DFT results

r2SCAN gives IrAl6Si2 (space group P-62m) an intrinsic resistivity at 300 K of 13.7 μΩ-cm. PBEsol gives ScMg3 (space group P63/mmc) an intrinsic resistivity at 300 K of 22.8 μΩ-cm. r2SCAN predicts that NaBaNb2O6 (space group P4/mmm) has an intrinsic resistivity at 300 K of 16.6 μΩ-cm. PBEsol gives Ti4TaAg3Al2 (space group P4mm) an intrinsic resistivity at 300 K of 39.2 μΩ-cm. PBEsol gives Ti2CuB2 (space group P4/mbm) an intrinsic resistivity at 300 K of 41.0 μΩ-cm. r2SCAN predicts that PtAl7 (space group Fm-3m) has an intrinsic resistivity at 300 K of 10.3 μΩ-cm. r2SCAN gives LaTiIr2Ga (space group I-4m2) an intrinsic resistivity at 300 K of 58.9 μΩ-cm. r2SCAN gives MgZr2Ga (space group P4/mmm) an intrinsic resistivity at 300 K of 34.5 μΩ-cm. PBEsol predicts that Ni5GeSn (space group P4/mmm) has an intrinsic resistivity at 300 K of 22.2 μΩ-cm. PBEsol gives BaCuSn (space group Imm2) an intrinsic resistivity at 300 K of 60.1 μΩ-cm. r2SCAN predicts that Hf2Ru6B (space group Fm-3m) has an intrinsic resistivity at 300 K of 42.1 μΩ-cm. PBEsol gives ordered LuTe0.5S0.5 (space group R-3m) an intrinsic resistivity at 300 K of 51.9 μΩ-cm. r2SCAN gives LaAgGa6 (space group P4/mmm) an intrinsic resistivity at 300 K of 21.9 μΩ-cm. r2SCAN gives TaNbCN (space group Pmm2) (on the lattice of TaWCN) an intrinsic resistivity at 300 K of 20.6 μΩ-cm. r2SCAN gives Ta4NbVN6 (space group P-6) (remark: doubtful) an intrinsic resistivity at 300 K of 28.1 μΩ-cm. r2SCAN gives B11 TiAu an intrinsic resistivity at 300 K of 16.1 μΩ-cm. PBEsol predicts that Ca3AlO (space group Pm-3m) has an intrinsic resistivity at 300 K of 41.3 μΩ-cm. r2SCAN gives Ni2In3 (space group P-3m1) an intrinsic resistivity at 300 K of 7.1 μΩ-cm. r2SCAN gives Zr2AuGa (space group I4/mmm) an intrinsic resistivity at 300 K of 35.1 μΩ-cm. r2SCAN gives Ag2IrNiCu2Al2 (space group P-4m2) an intrinsic resistivity at 300 K of 9.0 μΩ-cm. r2SCAN predicts that LaAgZnGa2 (space group I-4m2) has an intrinsic resistivity at 300 K of 15.0 μΩ-cm. PBEsol gives BaMg2Cu (space group R3m) (in the BaMg2Au lattice) an intrinsic resistivity at 300 K of 29.4 μΩ-cm. PBEsol predicts that Zr2AlC (space group R-3m) (in the Zr2GaC lattice) has an intrinsic resistivity at 300 K of 22.0 μΩ-cm. r2SCAN gives HfNiGe (space group P63mc) (remark: doubtful) an intrinsic resistivity at 300 K of 39.3 μΩ-cm.